{"compound": "a-InGaZnO4 (cooling rate 270 K/ps)", "system": "Ga atom (bonded to 4 O at 1.80 to 1.90 Å) (the lower in coupling of 2 such), defect-free, melt-quenched sample 7", "method": "r2SCAN with semicore states", "remark": "such values missed their lab check; a learned potential made the glass", "⁷¹Ga NMR quadrupolar coupling parameter C_Q [MHz]": -18.4}
{"compound": "amorphous Ga2O3", "system": "Ga atom (bonded to 5 O; 3.34 Å from the defect) at an O vacancy holding one H (charge +1; as H on metal; the missing O was bonded to 3 Ga; nearest metals Ga at 1.7 Å, Ga at 1.9 Å, Ga at 2.1 Å, Ga at 3.3 Å and Ga at 3.4 Å)", "method": "r²SCAN", "remark": "such values missed their lab check; a learned potential made the glass", "⁷¹Ga NMR quadrupolar coupling parameter C_Q [MHz]": 13.3, "EFG tensor asymmetry": 0.32}
{"compound": "amorphous oxide of Ga and Zn in the atomic ratio 2:1", "system": "Ga atom (bonded to 5 O at 1.83 to 2.07 Å), defect-free, melt-quenched sample 2", "method": "r²SCAN", "remark": "such values missed their lab check; a learned potential made the glass", "⁷¹Ga NMR quadrupolar coupling parameter C_Q [MHz]": 9.2, "EFG tensor asymmetry": 0.63}
{"compound": "amorphous oxide of Ga and Zn in the atomic ratio 5:1", "system": "Ga atom (bonded to 6 O; to 5 O without the defect; 3.56 Å from the defect) at interstitial H (charge -1; as H on metal; nearest metals Ga at 1.5 Å, Ga at 2.0 Å, Ga at 3.2 Å, Zn at 3.3 Å and Ga at 3.6 Å)", "method": "r²SCAN", "remark": "such values missed their lab check; a learned potential made the glass; usually not the lowest form at this charge; includes a lasting rearrangement of the glass", "⁷¹Ga NMR quadrupolar coupling parameter C_Q [MHz]": 18.5, "EFG tensor asymmetry": 0.71}
{"compound": "In-Ga-Zn oxide (amorphous, 2:3:1 metal atomic ratio)", "system": "Ga atom (with a share of the trapped electrons; neighbours O at 1.89, 1.93 and 1.98 Å; nearest metal Ga at 2.59 Å; 1.46 Å from the defect) at an O vacancy (charge 0; the missing O was bonded to 1 In and 2 Ga; nearest metals Ga at 1.5 Å, Ga at 1.5 Å, In at 2.3 Å, Ga at 2.7 Å and Ga at 3.5 Å)", "method": "HSE06 on r2SCAN geometries", "remark": "such values missed their lab check; a learned potential made the glass", "⁷¹Ga NMR quadrupolar coupling parameter C_Q [MHz]": -21.1, "EFG tensor asymmetry": 0.38}
{"compound": "In-Ga-Zn oxide (amorphous, 2:1:1 metal atomic ratio)", "system": "Ga atom (bonded to 4 O at 1.81 to 1.88 Å), defect-free, melt-quenched sample 1", "method": "LAK on r2SCAN geometries", "remark": "such values missed their lab check; a learned potential made the glass", "⁷¹Ga NMR quadrupolar coupling parameter C_Q [MHz]": 11.5}
{"compound": "amorphous oxide of Ga and Zn in the atomic ratio 1:2", "system": "Ga atom (bonded to 4 O; 3.41 Å from the defect) at interstitial H (charge -1; as H on metal; nearest metals Zn at 1.6 Å, Zn at 1.8 Å, Zn at 2.8 Å, Zn at 3.2 Å and Ga at 3.3 Å)", "method": "LAK on r2SCAN geometries", "remark": "such values missed their lab check; a learned potential made the glass; usually not the lowest form at this charge; includes a lasting rearrangement of the glass", "⁷¹Ga NMR quadrupolar coupling parameter C_Q [MHz]": -9.6}
{"compound": "amorphous oxide of In and Ga in the atomic ratio 1:1", "system": "Ga atom (bonded to 4 O at 1.84 to 1.90 Å), defect-free, melt-quenched sample 4", "method": "LAK on r2SCAN geometries", "remark": "such values missed their lab check; a learned potential made the glass; the sign means little, as η is near 1", "⁷¹Ga NMR quadrupolar coupling parameter C_Q [MHz]": 6.9}
{"compound": "amorphous oxide of Ga and Zn in the atomic ratio 1:5", "system": "Ga atom (bonded to 4 O; 2.89 Å from the defect) at interstitial H (charge -1; as a hydroxyl; nearest metals Zn at 2.4 Å, Zn at 2.4 Å, Zn at 2.4 Å, Ga at 2.9 Å and Zn at 2.9 Å)", "method": "r²SCAN", "remark": "such values missed their lab check; a learned potential made the glass; metals trap two of the electrons, and in HSE06 such forms are almost never as stable as charge +1", "⁷¹Ga NMR quadrupolar coupling parameter C_Q [MHz]": 14.5, "EFG tensor asymmetry": 0.67}
{"compound": "In-Ga-Zn oxide (amorphous, 4:2:3 metal atomic ratio)", "system": "Ga atom (bonded to 4 O; 3.94 Å from the defect) at interstitial H (charge +1; as a hydroxyl; nearest metals Ga at 2.5 Å, In at 2.5 Å, In at 2.6 Å, Ga at 2.7 Å and In at 2.8 Å)", "method": "LAK on r2SCAN geometries", "remark": "such values missed their lab check; a learned potential made the glass", "⁷¹Ga NMR quadrupolar coupling parameter C_Q [MHz]": 14.3}
{"compound": "In-Ga-Zn oxide (amorphous, 2:1:3 metal atomic ratio)", "system": "Ga atom (bonded to 4 O; to 5 O without the defect; 2.27 Å from the defect) at an O vacancy (charge +2; the missing O was bonded to 2 In, 1 Ga and 1 Zn; nearest metals In at 2.2 Å, Ga at 2.3 Å, In at 2.3 Å, Zn at 2.9 Å and Zn at 3.4 Å)", "method": "r²SCAN", "remark": "such values missed their lab check; a learned potential made the glass; includes a lasting rearrangement of the glass; the sign means little, as η is near 1", "⁷¹Ga NMR quadrupolar coupling parameter C_Q [MHz]": -12.0, "EFG tensor asymmetry": 0.97}